{"compound": "La2NiZnSb4", "space_group": "P-4m2", "method": "SevenNet-0 (machine-learned potential)", "remark": "without LO-TO splitting", "highest phonon wavenumber at q = 0 (without LO–TO splitting) [cm-1]": 159}
{"compound": "TiTa3Si4", "space_group": "Pm-3m", "method": "PET-OMat-S (machine-learned potential)", "remark": "without LO-TO splitting", "highest phonon wavenumber at q = 0 (without LO–TO splitting) [cm-1]": 373}
{"compound": "NbAl2SrO6", "space_group": "R32", "method": "MACE-MPA-0 (machine-learned potential)", "remark": "without LO-TO splitting", "highest phonon wavenumber at q = 0 (without LO–TO splitting) [cm-1]": 789}
{"compound": "BiMgScSb", "space_group": "P4/nmm", "method": "PET-OMat-S (machine-learned potential)", "remark": "without LO-TO splitting", "highest phonon wavenumber at q = 0 (without LO–TO splitting) [cm-1]": 242}
{"compound": "SnSSe", "system": "2D sheet", "method": "LDA", "remark": "without LO-TO splitting", "highest phonon wavenumber at q = 0 (without LO–TO splitting) [cm-1]": 331}
{"compound": "Ni3PdFe2Mn2", "space_group": "Pmmm", "method": "MACE-MPA-0 (machine-learned potential)", "remark": "without LO-TO splitting", "highest phonon wavenumber at q = 0 (without LO–TO splitting) [cm-1]": 260}
{"compound": "CdMgTe2", "space_group": "P-4m2", "system": "-1.2% strain applied along the [001] axis", "method": "SevenNet-l3i5 (machine-learned potential)", "remark": "without LO-TO splitting", "highest phonon wavenumber at q = 0 (without LO–TO splitting) [cm-1]": 227}
{"compound": "AlInSb2", "space_group": "I-42d", "system": "+1% equibiaxial strain in (001)", "method": "PBE+D4", "remark": "without LO-TO splitting", "highest phonon wavenumber at q = 0 (without LO–TO splitting) [cm-1]": 307}
{"compound": "HfWZr2S8", "space_group": "C2/m", "method": "GFN1-xTB (tight binding)", "remark": "without LO-TO splitting", "highest phonon wavenumber at q = 0 (without LO–TO splitting) [cm-1]": 318}
{"compound": "Na2MgC2O6", "space_group": "R-3", "method": "r2SCAN", "remark": "without LO-TO splitting", "highest phonon wavenumber at q = 0 (without LO–TO splitting) [cm-1]": 1451}
{"compound": "GaI3", "system": "2D sheet", "method": "r2SCAN", "remark": "without LO-TO splitting", "highest phonon wavenumber at q = 0 (without LO–TO splitting) [cm-1]": 205}
{"compound": "AuCa2As", "space_group": "Fm-3m", "system": "-3% equibiaxial strain in (110)", "method": "CHGNet 0.3.0 (machine-learned potential)", "remark": "without LO-TO splitting", "highest phonon wavenumber at q = 0 (without LO–TO splitting) [cm-1]": 163}
{"compound": "MoSTe", "space_group": "R3m", "system": "-1.5% biaxial strain in the (0001) plane", "method": "LDA", "remark": "without LO-TO splitting", "highest phonon wavenumber at q = 0 (without LO–TO splitting) [cm-1]": 427}
{"compound": "Cs2AuCuO2", "space_group": "C2/m", "method": "MACE-MPA-0 (machine-learned potential)", "remark": "without LO-TO splitting", "highest phonon wavenumber at q = 0 (without LO–TO splitting) [cm-1]": 574}
{"compound": "Al2GaB3N6", "space_group": "P3m1", "system": "shear strain of +1.5% between the [11-20] and [1-100] directions", "method": "r2SCAN", "remark": "without LO-TO splitting", "highest phonon wavenumber at q = 0 (without LO–TO splitting) [cm-1]": 1228}
{"compound": "AgNiSi4", "space_group": "P4/mmm", "method": "SevenNet-0 (machine-learned potential)", "remark": "without LO-TO splitting", "highest phonon wavenumber at q = 0 (without LO–TO splitting) [cm-1]": 342}